First-principles data

With GGA-PBEsol, we obtain for MgCdHg2Se4 [P3m1] (-2% biaxial strain in the (0001) plane) a total energy per atom referenced to zero strain of 5.886 meV/atom and an average in-plane stress (tensile positive) of -1.620 GPa. With SevenNet-l3i5 (machine-learned potential), we obtain for TiW2AlC2 [P6_3/mmc] (under biaxial strain of -1.5% in the (0001) plane) a total energy per atom referenced to zero strain of 5.336 meV/atom and an average in-plane stress (tensile positive) of -4.590 GPa. Calculations on ordered Zr0.5Ti0.5Co [Fm-3m] (under biaxial strain of -0.8% in the (111) plane) with PET-OMat-S (machine-learned potential) yield a total energy per atom referenced to zero strain of 1.112 meV/atom and an average in-plane stress (tensile positive) of -1.495 GPa. Calculations on T′-lanthanum cuprate [I4/mmm] (under biaxial strain of +0.8% in the (100) plane) with MACE-MPA-0 (machine-learned potential) yield a total energy per atom referenced to zero strain of 1.043 meV/atom and an average in-plane stress (tensile positive) of 1.410 GPa. Calculations on FeCu2 [Fmmm] (under biaxial strain of +1.5% in the (001) plane) with MACE-MPA-0 (machine-learned potential) (remark: not the ground state) yield a total energy per atom referenced to zero strain of 2.529 meV/atom and an average in-plane stress (tensile positive) of 2.143 GPa. With GGA-PBEsol, we obtain for Hf3Si3N8 [C2] (-0.5% biaxial strain in the (001) plane) a total energy per atom referenced to zero strain of 0.675 meV/atom and an average in-plane stress (tensile positive) of -1.742 GPa. Calculations on CuIr7 [Fm-3m] (-3% biaxial strain in the (001) plane) with GGA-PBEsol yield a total energy per atom referenced to zero strain of 43.85 meV/atom and an average in-plane stress (tensile positive) of -17.93 GPa. With rSCAN, we obtain for SrSiO3 [Pm-3m] (-1.5% biaxial strain in the (001) plane, other dimensions held) a total energy per atom referenced to zero strain of 7.963 meV/atom and an average in-plane stress (tensile positive) of -8.601 GPa. Calculations on Ag2CdSnTeS2Se [Cm] (+1.2% uniaxial strain along [010]) with SOGGA yield a total energy per atom referenced to zero strain of 0.416 meV/atom and a uniaxial tensile stress (negative in compression) of 0.460 GPa. With PET-OMat-S (machine-learned potential), we obtain for NbW5Mo [Fmm2] (+1% biaxial strain in the (010) plane) a total energy per atom referenced to zero strain of 4.362 meV/atom and an average in-plane stress (tensile positive) of 4.210 GPa. With GGA-PBEsol, we obtain for Ga4Al2As3Sb3 [P3m1] (under biaxial strain of +1.5% in the (0001) plane) a total energy per atom referenced to zero strain of 4.372 meV/atom and an average in-plane stress (tensile positive) of 1.828 GPa. Calculations on SrCu6F8 [R-3] (under biaxial strain of +1.5% in the (0001) plane) with GGA-PBEsol yield a total energy per atom referenced to zero strain of 0.836 meV/atom and an average in-plane stress (tensile positive) of 1.011 GPa.